Calculated properties

Q: What does DFT (LDA) give for orthorhombic molybdenum diphosphide (MoP<sub>2</sub>) (#36) (12 GPa)?
A: The DOS within ~0.2 eV of E<sub>F</sub> is 0.151 states/eV per atom.

Q: What does rVV10 give for triclinic C<sub>8</sub>H<sub>7</sub>ClO<sub>2</sub>Ru (#2) ((001) biaxial strain, ε = +3%)?
A: The E<sub>strain</sub> is 0.887 meV atom⁻¹ and the mean biaxial stress (tension positive) is 0.427 GPa.

Task: estimate the PET-OMat-S+D3(BJ) (machine-learned potential) result for monoclinic C<sub>10</sub>H<sub>12</sub>N<sub>2</sub> (#9) (1 GPa) (remark: doubtful: it relaxed to a cell whose proportions differ from the given one's by over 8%).
Answer: lowest optical-branch frequency at the BZ center (negative for an imaginary mode) 55.26 cm-1

Q: What does PET-OMat-S (machine-learned potential) give for rhombohedral Ni-Ag-Pt compound NiAgPt<sub>5</sub> (#160)?
A: The lowest optical-branch frequency at the BZ center (negative for an imaginary mode) is 26.20 cm-1.

Task: estimate the DFT (r2SCAN) result for hexagonal Zr-Ni-Zn compound ZrNi<sub>2</sub>Zn<sub>3</sub> (#191).
Answer: E<sub>f</sub> -0.4 eV/atom

Task: estimate the r2SCAN+SOC result for cubic Mo<sub>2</sub>AuSe<sub>4</sub> (molybdenum gold selenide) (#227) (with the lattice vectors of Cr<sub>2</sub>AuSe<sub>4</sub>).
Answer: DOS within ~0.4 eV of E<sub>F</sub> 0.422 states/eV per atom, largest single-site spin moment (m<sub>max</sub>) 2.239 μ_B and max. abs. orbital moment on a single atom 0.039 μ_B

Q: What does HSE06+D3(BJ) give for monoclinic C<sub>6</sub>H<sub>7</sub>N<sub>3</sub>O<sub>3</sub> (#14)?
A: The calculated band gap E<sub>g</sub> is 4.2 eV.

Q: What does revM06 give for orthorhombic AgLiIn<sub>2</sub>Te<sub>4</sub> (silver lithium indium telluride) (#42) (remark: doubtful: it includes the strain energy of another functional's geometry)?
A: The energy per atom referenced to the I-4 atomic arrangement is 10.80 meV atom⁻¹.

Q: What does hybrid DFT (HSE06) give for monoclinic GeAsS<sub>3</sub> (#12) (with the lattice vectors of SiAsS<sub>3</sub>)?
A: The strong-absorption edge at α = 10 × 10⁴ cm⁻¹ is 2.684 eV, the R(589 nm) is 30.37 %, the real part of the complex refractive index at 589 nm is 3.455, the real part of the complex refractive index at 193 nm is 1.931 and the k at 193 nm is 2.090.
In experiments on GeAsS3 (amorphous), the refractive index is 2.393 (film, at 632.8 nm, before light exposure).

Q: What does hybrid DFT (HSE06) give for tetragonal RaAgSF (#129) (-1.5% strain applied along the [001] axis)?
A: The m<sub>e</sub>* is 0.30 m_0.

Q: What does EV93 give for 33R-carborundum?
A: The calculated band gap E<sub>g</sub> is 2.2 eV.
Measurements on it find a band gap of 3.0 eV (33R, 4.2 K).

Q: What does MACE-MPA-0 (machine-learned potential) give for monoclinic K<sub>2</sub>AuCuSe<sub>2</sub> (potassium gold copper selenide) (#12) ((010) biaxial strain, ε = -0.75%)?
A: The E<sub>strain</sub> is 0.555 meV atom⁻¹ and the mean biaxial stress (tension positive) is -0.370 GPa.